First-principles data

SevenNet-0 (machine-learned potential) gives a Be substitutional on Ir (site 1 of 2) in FeIr₃ (P4/mmm, tetragonal) (sublattice concentration 1/24) a ΔE_sub of -0.54 eV. HSE06 predicts that a Pd substitutional on Ni (next to 4 Fe, 5 Ni and 3 Pt) in Fe₃Co₂Pt₃Ni₄ (Pm, monoclinic) (sublattice concentration 1/8) (remark: doubtful: it includes the strain energy of another functional's geometry) has a ΔE_sub of -0.09 eV. r2SCAN-L gives Pb substituting for Al (site 1 of 5) in In2Al5As6Sb (Cm) (1 in 10) (remark: doubtful: it includes the strain energy of another functional's geometry) a ΔE_sub of 1.79 eV. optB88-vdW predicts that a Si substitutional on Ge in Ca₃PdGa₃Ge₂ (P31m, trigonal) (sublattice concentration 1/6) (remark: doubtful: it includes the strain energy of another functional's geometry) has a ΔE_sub of 0.32 eV. HSE06 gives a Pd substitutional on Al in rhombohedral BiAlO₃ (sublattice concentration 1/8) a ΔE_sub of 8.09 eV. PBEsol gives W substituting for Sc in ScRhAu2 (P4/mmm) (1 in 8) a ΔE_sub of 4.82 eV. WC gives an Au substitutional on Si in β-tungsten silicide (sublattice concentration 1/18) (remark: doubtful: it includes the strain energy of another functional's geometry) a ΔE_sub of 1.32 eV. PBEsol predicts that an Ir substitutional on Co in RuCo₂CuAl₄ (C2/m, monoclinic) (sublattice concentration 1/8) has a ΔE_sub of -0.54 eV. r2SCAN-L predicts that a Ga substitutional on In in Y₄InS₂ (P2₁/m, monoclinic) (sublattice concentration 1/4) (remark: doubtful: it includes the strain energy of another functional's geometry) has a ΔE_sub of -0.14 eV. SevenNet-l3i5 (machine-learned potential) gives Mn substituting for Ir in TiIrCoAl (F-43m) (1 in 8) a ΔE_sub of 0.59 eV. r²SCAN gives Pd substituting for Ag in La4AgZn3 (P4/mmm) (1 in 4) a ΔE_sub of -0.99 eV. optB86b-vdW gives a P substitutional on Sb (site 1 of 2) in Zr₂TiNi₄Sb₄ (I4̄2m, tetragonal) (sublattice concentration 1/12) a ΔE_sub of 0.00 eV. HSE06 gives Sn substituting for Ge (site 2 of 2) in BeZnGe2N4 (I-4) (1 in 10) (remark: doubtful: it includes the strain energy of another functional's geometry) a ΔE_sub of 1.29 eV. rev-vdW-DF2 predicts that a Sn substitutional on Pd (11-fold site) in Pd₂Ge (P31m, trigonal) (sublattice concentration 1/18) (remark: doubtful: it includes the strain energy of another functional's geometry) has a ΔE_sub of 1.61 eV. PBEsol gives a Sn substitutional on Ga (site 3 of 4) in Ga₂AlAsSb₂ (Pm, monoclinic) (sublattice concentration 1/8) (remark: doubtful) a ΔE_sub of 0.77 eV. MACE-MPA-0 (machine-learned potential) predicts that a Zn substitutional on Ge in Sr₂NiGe (R3m, rhombohedral) (sublattice concentration 1/7) has a ΔE_sub of 0.96 eV. MACE-MPA-0 (machine-learned potential) gives a Si substitutional on Ga in ordered Ga₀.₅Al₀.₅As (P3̄m1, trigonal) (sublattice concentration 1/9) a ΔE_sub of 0.40 eV. HSE06 gives a Nb substitutional on Zr in ordered Zr₀.₂₅Ti₀.₇₅Au (P4mm, tetragonal) (sublattice concentration 1/4) a ΔE_sub of 0.60 eV. LDA predicts that a F substitutional on B in AlB2-type hafnium diboride (P6/mmm, hexagonal) (sublattice concentration 1/16) (remark: doubtful: it includes the strain energy of another functional's geometry) has a ΔE_sub of 2.89 eV. rev-vdW-DF2 gives a Ni substitutional on Bi (next to 3 S) in Bi₃Te₂S (P3̄m1, trigonal) (sublattice concentration 1/18) (remark: doubtful: it includes the strain energy of another functional's geometry) a ΔE_sub of 1.67 eV. vdW-DF-cx gives Mn substituting for Pt in PtN2 (Pa-3) (1 in 16) (remark: doubtful: it includes the strain energy of another functional's geometry) a ΔE_sub of -0.69 eV. r²SCAN gives a F substitutional on C (site 1 of 3) in Ti₃MoC₃N (R3m, rhombohedral) (sublattice concentration 1/12) a ΔE_sub of -2.64 eV. r²SCAN gives a P substitutional on N in TiMoN₂ (P3̄m1, trigonal) (sublattice concentration 1/18) a ΔE_sub of 3.12 eV. PBEsol predicts that a W substitutional on Mo in CsVMo₂O₈ (P3̄, trigonal) (sublattice concentration 1/6) has a ΔE_sub of -0.48 eV. PBEsol predicts that a Cu substitutional on Zn in SrPt₂ZnIn (I4̄m2, tetragonal) (sublattice concentration 1/5) has a ΔE_sub of 0.65 eV. vdW-DF3-opt2 gives a Bi substitutional on Pt in lithium hexahydridoplatinate(IV) (Fm3̄m, cubic) (sublattice concentration 1/8) a ΔE_sub of 6.87 eV. r²SCAN predicts that an In substitutional on Si (site 2 of 4) in HfTi₄Mo₃Si₈ (Pmm2, orthorhombic) (sublattice concentration 1/16) (remark: doubtful: it includes the strain energy of another functional's geometry) has a ΔE_sub of 0.93 eV. r2SCAN+rVV10 predicts that a Ga substitutional on Pt (site 1 of 2) in SnPt₃Se₈ (C2/m, monoclinic) (sublattice concentration 1/6) (remark: doubtful: it includes the strain energy of another functional's geometry) has a ΔE_sub of 0.13 eV. HSE06 predicts that a Hg substitutional on Zn (site 2 of 3) in CsCdZn₃As₃ (Pmm2, orthorhombic) (sublattice concentration 1/12) (remark: doubtful: it includes the strain energy of another functional's geometry) has a ΔE_sub of 0.78 eV. HSE06 predicts that a Nb substitutional on Si in dizirconium silicide (I4/mcm, tetragonal) (sublattice concentration 1/8) has a ΔE_sub of 4.00 eV. GAM gives a Ga substitutional on Ge (site 1 of 2) in Ag₄HgGe₂S₇ (Cc, monoclinic) (sublattice concentration 1/4) (remark: doubtful: it includes the strain energy of another functional's geometry) a ΔE_sub of 0.18 eV. r²SCAN predicts that an Au substitutional on Rh in V₄Rh₄Co (I4/mmm, tetragonal) (sublattice concentration 1/12) has a ΔE_sub of 1.16 eV.